(cyclopentadienyl)tris(dimethylamido)hafnium adsorbed on a full inhibitor layer of 1-hexyne (bound by BuCCH → C6H9* + ½ H2; 5.4 per nm²), less one molecule per cell, on bare W(110) surface (1.48 nm² supercell, gas pressure 10 Pa) was studied in transition-state theory on rev-vdW-DF2//r²SCAN+rVV10 (remark: not checked against measurements; with estimated vibrations), where its log10 θ<sub>mol</sub>,eq (fractional, non-reactive) at 250 °C equals -11.2.

Within transition-state theory on HSE06-D3(BJ)//r²SCAN+rVV10, aniline adsorbed on Si0.5Ge0.5(100), with OH on each dimer's Si and H on its Ge, on alternate sides of the row (1.22 nm² cell, gas at 10 Pa) (remark: not checked against measurements; one random arrangement of the alloy) is found to have a log10 θ<sub>mol</sub>,eq (fractional, non-reactive) at 250 °C of -6.3.

Within transition-state theory on r²SCAN+rVV10, Mo(CO)6 adsorbed on a-HfO<sub>2</sub> with an OH site density of 6.7 sites/nm² (1.19 nm² supercell, gas pressure 10 Pa) (remark: not checked against measurements; one patch of a glass that a learned potential made) is found to have a log10 θ<sub>mol</sub>,eq (fractional, non-reactive) at 250 °C of -6.6.

Within transition-state theory on rev-vdW-DF2//r²SCAN+rVV10, Hf(NO3)4 adsorbed on a full inhibitor layer of acetylacetone (enol) (bound by Hacac → C5H7O2* + ½ H2; 2.7 per nm²), less one molecule per cell, on bare Cu(111) surface (1.48 nm² supercell, gas pressure 10 Pa) (remark: not checked against measurements; with estimated vibrations) is found to have a log10 θ<sub>mol</sub>,eq (fractional, non-reactive) at 250 °C of -0.8.

MoO2Cl2 adsorbed on a full inhibitor layer of 1,2,4-triazole (bound by triazole → C2H3N3*; 2.6 per nm²) on bare Mo(110) surface (1.54 nm² supercell, gas pressure 10 Pa) was studied in transition-state theory on rev-vdW-DF2//r²SCAN+rVV10 (remark: not checked against measurements; with estimated vibrations), where its log10 θ<sub>mol</sub>,eq (fractional, non-reactive) at 400 °C equals 0.0.

Within transition-state theory on HSE06-D3(BJ)//r²SCAN+rVV10, tricarbonyl(2,3-dimethylbutadiene)ruthenium adsorbed on a full inhibitor layer of acetylacetone (enol) (bound by Hacac + NH2* → C5H7O2* + NH3; 3.4 per nm²), less one molecule per cell, on a-Si<sub>3</sub>N<sub>4</sub> with an areal density of 4.3 per nm² for NH<sub>2</sub> and 4.3 per nm² for NH (1.16 nm² supercell, gas pressure 10 Pa) (remark: not checked against measurements; one patch of a glass that a learned potential made; the slab has a lower form; with estimated vibrations) is found to have a log10 θ<sub>mol</sub>,eq (fractional, non-reactive) at 250 °C of -8.6.

Within transition-state theory on rev-vdW-DF2//r²SCAN+rVV10, HfCl4 adsorbed on a full inhibitor layer of butyltrihydroxysilane (bound by Si(nBu)(OH)3 + H* → SiC4H11O2* + H2O; 2.8 per nm²), less one molecule per cell, on a-SiO<sub>2</sub> with an OH site density of 4.1 sites/nm² (1.45 nm² supercell, gas pressure 10 Pa) (remark: not checked against measurements; one patch of a glass that a learned potential made; the slab has a lower form; with estimated vibrations) is found to have a log10 θ<sub>mol</sub>,eq (fractional, non-reactive) at 250 °C of -0.6.

Within transition-state theory on HSE06-D3(BJ)//r²SCAN+rVV10, butylsilane adsorbed on a-Al<sub>2</sub>O<sub>3</sub> with an OH site density of 7.2 sites/nm² (1.11 nm² supercell, gas pressure 10 Pa) (remark: not checked against measurements; includes a surface proton's move; one patch of a glass that a learned potential made; the slab has a lower form) is found to have a log10 θ<sub>mol</sub>,eq (fractional, non-reactive) at 250 °C of -5.7.